First-principles data

Fe-Al compound FeAl in Pm-3m, #221, Si incorporated on the Al sublattice, substituted fraction x = 1/16 | GGA-PBE | density of states within about 0.4 eV of the Fermi level 1.029 states/eV per atom | spin polarisation near the Fermi level -52.69 % | net spin moment of the cell 9.514 μB | largest spin moment on one atom 0.996 μB
orthorhombic Mo₂C, B incorporated on the C sublattice, doped with 25% boron | PW91 | density of states within about 0.4 eV of the Fermi level 0.545 states/eV per atom